Simulation summary

- PbTi4C2Se [No. 187]: r2SCAN+rVV10 (remark: doubtful: it includes the strain energy of another functional's geometry) formation energy per atom -1.0 eV/atom
- MgSc2GeO5 [No. 156]: revTPSS (remark: doubtful: it includes the strain energy of another functional's geometry) formation energy per atom -2.6 eV/atom
- LiBaP [No. 194]: HSE (remark: doubtful: it includes the strain energy of another functional's geometry) formation energy per atom -1.0 eV/atom
- Mo2Ti2C3N [No. 166]: WC (remark: doubtful: it includes the strain energy of another functional's geometry) formation energy per atom -0.8 eV/atom